{"formula": "barium copper arsenide (BaCu2As2)", "sg": "I4/mmm, No. 139", "xc": "r2SCAN", "plasma energy [eV]": 4.3, "root mean square Fermi speed [×10⁶ m/s]": 0.53, "coupling weighted logarithmic mean phonon energy [meV]": 6.3, "coupling weighted root mean square phonon energy [meV]": 10, "lambda times mean square phonon energy [meV²]": 120, "phonon energy below which half of lambda lies [meV]": 5.8}
{"formula": "barium magnesium silver germanide (BaMgAgGe2)", "sg": "I-4m2, No. 119", "xc": "r2SCAN", "plasma energy [eV]": 4.0, "root mean square Fermi speed [×10⁶ m/s]": 0.74, "coupling weighted logarithmic mean phonon energy [meV]": 13, "coupling weighted root mean square phonon energy [meV]": 17, "lambda times mean square phonon energy [meV²]": 70, "phonon energy below which half of lambda lies [meV]": 13}